Al3Ni [Pnma], 0.2 at% Ni above stoichiometry | PBEsol + transition-state theory with r2SCAN vibrations (remark: the same calculation in r2SCAN missed its lab check on diffusion in compounds; leaves out a mechanism that could be faster; a lower path may exist) | Ea of the net-transport (non-tracer) diffusivity of Ni along b at 300 °C 1.16 eV | log10 of the mass-transport (non-tracer) diffusion coefficient of Ni along the b axis in cm²/s at 100 °C -19.4 | log10 of the mass-transport (non-tracer) diffusion coefficient of Ni along the b axis in cm²/s at 300 °C -13.9 | log10 of the mass-transport (non-tracer) diffusion coefficient of Ni along the b axis in cm²/s at 400 °C -12.4
dissociation of NiOF⁻ into NiO⁻ and F in the gas phase | ωB97M-V//ωB97X-D3(BJ) (remark: not checked against measurements; a ground state's spin is unsure) | reaction energy for dissociation at 0 K 6.30 eV
surface reaction BH2I_ads → BHI_ads + H_ads on single-crystal Mo(321) | optB88-vdW//rev-vdW-DF2 (remark: the same calculation in rev-vdW-DF2 missed its lab check) | reaction barrier measured from the adsorbed reactant 0.68 eV | ETS relative to the gas-phase reactant -2.50 eV
unsupported (101) nanosheet comprising 5 cationic layers of t-ZrO2 (P42/nmc), hkl in the 3.6 × 3.6 × 5.2 Å cell setting, O → 2 F substitution at a coverage of 4 per 45 Å² on each surface | r2SCAN+rVV10 (remark: the same calculation in HSE06 missed its lab check; it may have no barrier to the lower form; only metastable; the k-mesh can miss a band edge) | depth of the bulk valence band maximum below the average of the two surface vacuum levels 8.20 eV
amorphous In-Ga oxide (In:Ga = 2:1), In atom (neighbours O at 2.09, 2.10, 2.17 and 2.26 Å; H at 1.77 Å; nearest metal In at 3.24 Å; 1.77 Å from the defect) at an O vacancy holding one H (charge +1; as H on metal; the missing O was bonded to 2 In and 1 Ga; nearest metals In at 1.9 Å, In at 2.1 Å, Ga at 2.6 Å, Ga at 3.1 Å and Ga at 3.3 Å) | LAK on r2SCAN geometries (remark: such values missed their lab check, which had only other elements; a learned potential made the glass) | QCC C_Q for In-115 -197 MHz | asymmetry ηQ of the quadrupole coupling tensor 0.52
near-interface H_i at the GaN(0001)/pseudomorphic Al0.25Ga0.75N interface, 0.1 Å into the Al0.25Ga0.75N from interface 2, the N face, (000-1), of GaN against Al0.25Ga0.75N, bonded to 1 Ga + 1 N at charge +1, bonded to 1 Al + 2 Ga at charge -1 | HSE06 hybrid DFT (remark: one site in one model; this method missed its lab check; includes rebonding) | mass-weighted structural difference between the equilibrium geometries in charge states +1 and -1 8.7 amu^½ Å
nickel monosilicide [Pnma], MnP-type cell with c > a > b, balanced biaxial tensile strain in (010), normal direction unconstrained | r2SCAN meta-GGA | smallest silicon–silicon separation at maximum stress between atoms that were neighbours at zero strain 2.63 angstrom | maximum Si-Si distance at maximum stress among pairs that are neighbors at zero strain 2.63 angstrom
amorphous SiO2 with 4.1×10¹⁴ OH/cm², reaction O-H* + Hf(OiPr)4 → O-Hf(OiPr)3* + iPrOH (Hf(OiPr)4 = tetraisopropoxohafnium) at a full inhibitor layer of acetic acid (bound by AcOH + OH* → C2H3O2* + H2O; 3.4 per nm²), less one molecule per cell,, 10 Pa gas pressure, 1.45 nm² cell | transition-state theory on optB88-vdW//r2SCAN+rVV10 (remark: not checked against measurements; one patch of a glass that a learned potential made; the separated products may be too high; the slab has a lower form; with estimated vibrations) | Arrhenius activation energy of the gaseous product's desorption step, 250 °C 0.88 eV | log10 k_des (k_des in s⁻¹) for the gaseous product at 250 °C 9.1
the aqueous cleavage of the Si-N bond of Si(NHSiH3)2(OH)-NHSiH3 (a cluster model of silicon nitride) by water (helped by H2SO4), 3 further explicit waters, etchant at 1 mol/L, its parts already together, associative path | PBE0-D3(BJ)/SMD//B3LYP-D4 (remark: this method missed its lab check) | Gibbs free energy change for forming the third intermediate (adduct) from the isolated reactants at 25 °C -0.6 kJ/mol | G_rel of the 4th TS (Si–N bond-breaking step, 25 °C, separated reactants as reference) 10.6 kJ/mol | ΔGPC relative to isolated reactants (T = 25 °C) -44.5 kJ/mol
Al7GaN8 [Cm], interstitial carbon (C_i), alloy with an ordered atomic arrangement | r2SCAN meta-GGA | Bader charge on C for defect charge state q = +4 1.13 e | Bader charge on C for defect charge state q = +2 0.59 e | Bader charge on C for defect charge state q = +1 0.03 e | Bader charge on C for defect charge state q = -1 -0.91 e | Bader charge on C for defect charge state q = -2 -1.73 e
amorphous Al2O3 with 7.2×10¹⁴ OH/cm², reaction [C5H7O2]* + AlMe2(OiPr) → Me* + [C5H7O2]AlMe(OiPr)* (AlMe2(OiPr) = isopropoxodimethylaluminium) at a full inhibitor layer of acetylacetone (enol) (bound by Hacac + OH* → C5H7O2* + H2O; 3.6 per nm²), less one molecule per cell,, A = 1.11 nm² per cell | r2SCAN+rVV10 (remark: not checked against measurements; one patch of a glass that a learned potential made; the slab has a lower form) | reaction energy from the separated reactants to the adsorbed products -0.92 eV
Si(110), with one H on each top Si atom, after adsorbing 2.4 HF per nm², 1.25 nm² cell | HSE06//r2SCAN+rVV10 (remark: a rebuilt layer, which a real surface needn't reach; r2SCAN+rVV10 missed its lab check on level shifts) | VBM of the upper half of the slab vs. vacuum -5.60 eV | LUMO level of the upper half of the slab relative to vacuum -3.87 eV
amorphous In-Ga-Zn-O (In:Ga:Zn = 1:1:4), O atom (bonded to 1 In, 1 Ga and 1 Zn at 1.85 to 1.99 Å), pristine, quenched model 3 | r2SCAN with semicore states (remark: such values missed their lab check; a learned potential made the glass) | NQCC C_Q for ¹⁷O 5.32 MHz
surface reaction HCOOH_ads → HCOO_ads + H_ads on single-crystal Rh(211) | harmonic transition-state theory on rev-vdW-DF2 (remark: this method missed its lab check on barriers) | log10 of the forward rate constant in s⁻¹ at 200 °C 10.5 | log10 of the forward rate constant in s⁻¹ at 300 °C 10.9 | log10 of the forward rate constant in s⁻¹ at 400 °C 11.2 | log10(k_rev/s⁻¹) at 300 °C, per site at unit coverages 3.2 | reactive sticking coefficient at 300 °C (log10) 0.0
two-atom system of uncharged He and Kr in free space, lowest-energy electronic solution found, head-on encounter, energy as ECM | scalar-relativistic Hartree-Fock (remark: the same calculation in r2SCAN missed its lab check on noble gases' repulsion below 80 eV) | internuclear separation at closest approach for E = 1000 eV 0.2414 angstrom | internuclear separation at closest approach for E = 3000 eV 0.1377 angstrom
gaseous InO(OH), name: hydroxooxoindium | ωB97M-V//ωB97X-D3(BJ) | O 2p weight in the excess-electron MO of the relaxed anion 87 % | In 5s weight in the excess-electron MO of the relaxed anion 7 % | excess-electron orbital RMS radius (optimised anion) 1.5 angstrom
amorphous Ni5Al3 (a-Ni5Al3), quenched from the melt | r2SCAN on PBEsol geometries (remark: a learned potential made the glass) | Fermi-level density of states 0.58 states/(eV atom) | energy above the Cmmm crystal 0.182 eV/atom
acetic acid adsorbed on bare NiAl(110), coverage 1.08 per nm², intact | r2SCAN+rVV10 (remark: this method missed its lab check; at best metastable, as a reacted form is lower in r2SCAN+rVV10) | adsorption energy (negative if bound) -0.96 eV
β-phase Si3N4(0001) covered by 6.0 OH and 6.0 NH per nm², reaction O-H* + HfCp2Me2 → O-Hf(C5H5)Me2* + CpH (HfCp2Me2 = bis(cyclopentadienyl)dimethylhafnium), 10 Pa gas pressure, 1.50 nm² cell | transition-state theory on HSE06-D3(BJ)//r2SCAN+rVV10 (remark: r2SCAN+rVV10 missed its lab check on sticking probabilities; the slab has a lower form; with estimated vibrations) | log10(k/s⁻¹) from the adsorbed state at 250 °C -4.7
interstitial H in amorphous Ga-Zn oxide (Ga:Zn = 1:1), Fermi level at the conduction band minimum, against ½H2 | HISS (remark: a learned potential made the glass; not checked against measurements) | sample-to-sample standard deviation of the lowest-energy-site formation energy, charge state +1 0.13 eV | standard deviation of the per-sample minimum formation energy over sites for q = -1 (non-hydride configurations excluded at q = -1) 0.35 eV
monoclinic HfO2 [P21/c], interstitial Ti, charge +1, spin 1/2, about Ci symmetry, nucleus: Ti with 6 O at 2.02 to 2.52 Å and 2 Hf at 2.51 Å, part of the defect and with the most spin | DD-PBE0 on HSE06 geometries (remark: transition-metal guests' couplings missed their lab check; much of the isotropic part may be the PAW potential's error; the orbital term is left out, and may be large) | ⁴⁷Ti isotropic hyperfine coupling constant 3.89 MHz
reaction Co(Me-amd)2* → Co(CH3NC(CH3)NCH2)(Me-amd)* + H* on Co(0001), Me-amd: N,N'-dimethylacetamidinate | harmonic transition-state theory on RPBE//rev-vdW-DF2 (remark: the reactant is unbound in this method, so this means little) | log10 of the forward rate constant in s⁻¹ at 200 °C 3.8 | log10 of the forward rate constant in s⁻¹ at 300 °C 5.4 | log10 of the forward rate constant in s⁻¹ at 400 °C 6.5
gas-phase reaction ZrCl3 → ZrCl2 + Cl | PBE0-D3(BJ) | Zr-Cl bond length to the leaving ligand in the reactant 2.327 angstrom | Wiberg-Mayer bond order to the leaving group (total) 1.03 | k_rel (relaxed force constant) of the bond undergoing dissociation 235 N/m | net Bader charge on the leaving group in the reactant -0.64 e | vertical bond dissociation energy, electronic energy only 518 kJ/mol
Ge [Fd-3m], in shear on (110) along [1-10], other stresses relaxed | r2SCAN meta-GGA | lowest phonon frequency on a small supercell's q-grid at shear strain γ = 24.5% (zone-center acoustic modes omitted, negative for an unstable mode) 1.92 THz
AlCu3 [Pmmn], Al–vacancy pair on the Cu sublattice, a < b setting | GGA-PBEsol (remark: the same calculation in r2SCAN missed its lab check on diffusion in compounds; a lower path may exist) | c-axis migration barrier 0.95 eV | activation enthalpy for diffusion parallel to c, ΔHf + ΔHm, at stoichiometry and 300 °C 2.31 eV | diffusion barrier along [001] with the lowest metastable state along the pathway as the energy zero 0.87 eV
SiCl4 on 2×1-reconstructed Si0.5Ge0.5(100) with both atoms of each dimer capped by one H, molecular adsorbate, areal density 0.82 nm⁻² | RPBE-D3//r2SCAN+rVV10 (remark: not checked against measurements; one random arrangement of the alloy) | adsorption energy (negative if bound) -0.31 eV
wurtzite BeO [P63mc], Zn on Be's site, in the growth that favours it most, with chemical potentials relative to the elements of 0 eV for Zn and -2.67 eV for Be | r2SCAN with HSE06 band edges (remark: not converged with the cell's size; not checked against measurements) | formation energy at the VBM for charge state 0 1.10 eV | formation energy at the VBM for charge state -1 10.05 eV | formation energy at the VBM for charge state -2 18.42 eV | E_form (EF at midgap) 1.10 eV
wurtzite Al0.67Sc0.33N with 4.17% Mg on the cation sublattice and 4.17% O on the anion sublattice, 0 GPa, Al30Sc16Mg2N46O2 quasirandom supercell, single configuration | DFT-LDA | open-circuit LA velocity along c, vL^D 8.38 km s⁻¹
trigonal yttrium oxyfluoride, silicon atom occupying a fluorine lattice site (Si_F) | HSE06 hybrid DFT (remark: an unsure finite-size correction; the host's gap may be too narrow) | (5+/3+) defect level above the top of the valence band 3.50 eV | (5+/3+) defect level below the bottom of the conduction band 3.13 eV
gas-phase dissociative electron attachment e⁻ + In(tBu)2 → In(tBu)⁻ + tBu | PBE0-D3(BJ)//ωB97X-D3(BJ) (remark: not checked against measurements) | minimum energy thermochemically required for the reaction at 0 K 0.27 eV
zircon-type hafnium orthosilicate, missing silicon atom (v_Si), charge 0, spin 1, about C1 symmetry, nucleus: O with 2 Hf at 1.97 Å, 2.38 Å from the atom with the most spin | r2SCAN on HSE06 geometries (remark: a lower, rearranged state exists; the state is in doubt) | eQV_zz/h at the ¹⁷O nucleus -1.19 MHz | net unpaired spin inside the atomic Voronoi polyhedron 0.082 electrons
P-doped amorphous SiO2 (PSG) with eight Si atoms for every P atom (simulation cell Si32P4O74), one CO molecule, closest guest–host pair C···O at 2.58 Å, in one cell's bottleneck centred 2.24 Å from the nearest atom of the glass without the guest | rev-vdW-DF2 on r2SCAN+rVV10 geometries (remark: not checked against measurements; the glass is a bond-switching model; what the saddle joins is unconfirmed; the top is approximate, as no saddle converged) | gas permeation barrier, taken as the maximum insertion energy along the easiest path through the glass with respect to the free gas 0.85 eV | activation energy for diffusion, from the most stable site to the top of the easiest path through the glass 1.10 eV